{"compound": "A15 V3Co", "system": "r²SCAN geometry", "method": "r2SCAN", "ballistic conductance per unit area across the (001) plane [×10¹⁵ S/m²]": 0.525, "ballistic conductance per unit area across the (110) plane [×10¹⁵ S/m²]": 0.533, "ballistic conductance per unit area across the (111) plane [×10¹⁵ S/m²]": 0.552}
{"compound": "TiNi2Cu", "space_group": "Pmmn, no. 59", "system": "r2SCAN cell and atomic positions, with b > c > a", "method": "LAK", "ballistic conductance per unit area across the (001) plane [×10¹⁵ S/m²]": 0.440, "ballistic conductance per unit area across the (100) plane [×10¹⁵ S/m²]": 0.774, "ballistic conductance per unit area across the (010) plane [×10¹⁵ S/m²]": 0.726, "ballistic conductance per unit area across the (110) plane [×10¹⁵ S/m²]": 0.703, "ballistic conductance per unit area across the (101) plane [×10¹⁵ S/m²]": 0.625, "ballistic conductance per unit area across the (011) plane [×10¹⁵ S/m²]": 0.552}
{"compound": "Zr4Al3", "space_group": "P6/mmm, no. 191", "system": "r²SCAN geometry", "method": "HSE06", "ballistic conductance per unit area across the (0001) plane [×10¹⁵ S/m²]": 0.465, "ballistic conductance per unit area across the (10-10) plane [×10¹⁵ S/m²]": 0.284, "ballistic conductance per unit area across the (11-20) plane [×10¹⁵ S/m²]": 0.282, "ballistic conductance per unit area across the (10-11) plane [×10¹⁵ S/m²]": 0.433}
{"compound": "ScPtGa", "space_group": "Pnma, no. 62", "system": "r2SCAN cell and atomic positions, with c > a > b", "method": "r2SCAN + SOC", "ballistic conductance per unit area across the (001) plane [×10¹⁵ S/m²]": 0.333, "ballistic conductance per unit area across the (100) plane [×10¹⁵ S/m²]": 0.607, "ballistic conductance per unit area across the (010) plane [×10¹⁵ S/m²]": 0.499, "ballistic conductance per unit area across the (110) plane [×10¹⁵ S/m²]": 0.571, "ballistic conductance per unit area across the (101) plane [×10¹⁵ S/m²]": 0.553, "ballistic conductance per unit area across the (011) plane [×10¹⁵ S/m²]": 0.464}
{"compound": "δ-Ni2Si", "system": "r2SCAN cell and atomic positions, with c > a > b", "method": "PBEsol", "ballistic conductance per unit area across the (111) plane [×10¹⁵ S/m²]": 0.670}
{"compound": "CaZnPb", "space_group": "P63/mmc", "system": "r2SCAN structure", "method": "r2SCAN", "ballistic conductance per unit area across the (0001) plane [×10¹⁵ S/m²]": 0.0321, "ballistic conductance per unit area across the (10-10) plane [×10¹⁵ S/m²]": 0.0788, "ballistic conductance per unit area across the (11-20) plane [×10¹⁵ S/m²]": 0.0809, "ballistic conductance per unit area across the (10-11) plane [×10¹⁵ S/m²]": 0.0729}
{"compound": "Al2NiSc", "space_group": "Cmcm", "method": "LAK", "remark": "not checked against measurements", "ballistic conductance per unit area across the (001) plane [×10¹⁵ S/m²]": 0.351, "ballistic conductance per unit area across the (100) plane [×10¹⁵ S/m²]": 0.551, "ballistic conductance per unit area across the (010) plane [×10¹⁵ S/m²]": 0.415, "ballistic conductance per unit area across the (110) plane [×10¹⁵ S/m²]": 0.558, "ballistic conductance per unit area across the (101) plane [×10¹⁵ S/m²]": 0.505, "ballistic conductance per unit area across the (011) plane [×10¹⁵ S/m²]": 0.408}
{"compound": "half-Heusler MgNiBi", "space_group": "F-43m, no. 216", "method": "r2SCAN (VASP)", "remark": "not checked against measurements", "ballistic conductance per unit area across the (001) plane [×10¹⁵ S/m²]": 0.668, "ballistic conductance per unit area across the (110) plane [×10¹⁵ S/m²]": 0.658, "ballistic conductance per unit area across the (111) plane [×10¹⁵ S/m²]": 0.682, "ballistic conductance per area, mean over all planes [×10¹⁵ S/m²]": 0.669}